With r2SCAN with HSE06's shift, we obtain for amorphous indium tin zinc oxide (Sn/(In+Sn+Zn) = 0.36, Zn/(In+Sn+Zn) = 0.19) (remark: a learned potential made the glass) a refractive index at 633 nm of 2.103.
Calculations on amorphous Zn₀.₅₉In₀.₂₆Sn₀.₀₉Ga₀.₀₆O₁.₂₅ with r2SCAN with HSE06's shift (remark: a learned potential made the glass) yield a refractive index at 633 nm of 2.120.
With DFT-r2SCAN, we obtain for amorphous SiC₂H₂ (ρ = 2.053 g/cm³) (remark: a learned potential made the glass) a static dielectric constant of 6.16.
With r2SCAN+rVV10, we obtain for amorphous In₀.₈₂Ga₀.₁Ge₀.₀₈Ox (remark: a learned potential made the glass) a density of 6.578 g/cm³, a Young's modulus of 106 GPa, a mean coordination of the cations of 5.45, a mean bond length of 2.115 Å and a formation energy of -1.80 eV/atom.
With r2SCAN with HSE06's shift, we obtain for amorphous Se₀.₃₉Sb₀.₃₁Ge₀.₂₃P₀.₀₇ (remark: a learned potential made the glass) a refractive index at 1550 nm of 4.314.
Calculations on amorphous La₀.₅₈Ti₀.₃₁Nb₀.₁₁O₁.₇₆ with r2SCAN+rVV10 (remark: a learned potential made the glass) yield a density of 5.608 g/cm³, a Young's modulus of 94.0 GPa, a mean coordination of the cations of 6.61, a mean bond length of 2.308 Å and a formation energy of -3.57 eV/atom.
With DFT-r2SCAN, we obtain for amorphous ZrHfTiOx (Zr:Hf:Ti = 52:28:20) (remark: a learned potential made the glass) a static dielectric constant of 22.6.
Calculations on amorphous Se₀.₅₉Ga₀.₃As₀.₁₁ with DFT-r2SCAN (remark: a learned potential made the glass) yield a static dielectric constant of 10.8.